Computed values

Compound & Symmetry & System & Functional & Remark & Result \\
\hline
Ga2In2SSe3 & - & freestanding sheet, in-plane strain: +2.4%, biaxial & DFT (PBE) & doubtful & electron affinity 4.85 eV \\
C7Si6Ti & R3m & uniaxially strained by +0.75% along [0001] & GFN1-xTB (tight binding) & - & hole mass (harmonic mean over directions) 1.256 m_e; energy relative to the unstrained cell 0.671 meV/atom; uniaxial stress, positive in tension 2.532 GPa \\
AlGaS3 & R3c & - & PET-OMat-S (machine-learned potential) & - & energy of formation -0.75 eV/atom \\
Mg2ZnO3 & P3m1 & P3m1 order with 17% unlike pairs & PBEsol+U & doubtful: it includes the strain energy of another functional's geometry & energy relative to the P3m1 order with 33% unlike pairs 2.344 meV/atom \\
MnCuZn2 & P4/mmm & - & DFT (LDA) & - & net moment 0.56 μB/atom \\
GeO4Ti & Cmmm & pressurized to 5 GPa & RPBE & - & calculated band gap 1.39 eV \\
AlGa3P4 & Amm2 & pressurized to 1.5 GPa & GW (G0W0 from PBE) & - & calculated band gap 2.11 eV \\
AsNiSi & F-43m & - & WC & - & density of states within about 0.2 eV of the Fermi level 0.582 states/eV per atom; mean Fermi velocity 5.830 10⁵ m/s \\
CdS2Zn & R3m & uniaxially strained by -2.4% along [0001] & DFT (r2SCAN) & - & volume 22.2 Å³/atom \\
Li2O & Pn-3m & - & hybrid DFT (HSE06) & - & calculated smallest direct gap 4.647 eV \\
Sb2Se2Te & R3m & biaxially strained by +3% in the (0001) plane, cell otherwise fixed & PET-MAD-S 1.6+D3(BJ) (machine-learned potential) & - & lowest optical phonon at the zone centre (negative if imaginary) 42.30 cm⁻¹ \\
Ag3Cu3Sn2 & Pm & -3% biaxial strain in the (001) plane & DFT (r2SCAN) & - & density of states within about 0.2 eV of the Fermi level 0.246 states/eV per atom \\
disodium metasilicate & Cmc2_1 & -1.2% (010) biaxial strain & PBEsol+D3 & - & mean electron mass 0.47 m_e \\
CoSiTi & Pnma & - & DFT (LDA) & - & volume 12.4 Å³/atom \\
BaAl2PbO6 & R32 & - & SevenNet-l3i5+D3(BJ) (machine-learned potential) & - & lowest optical phonon at the zone centre (negative if imaginary) -145.6 cm⁻¹ \\
C5GeSi5Sn & P3m1 & - & DFT (PBEsol) & - & density of states within about 0.4 eV of the Fermi level 0.156 states/eV per atom \\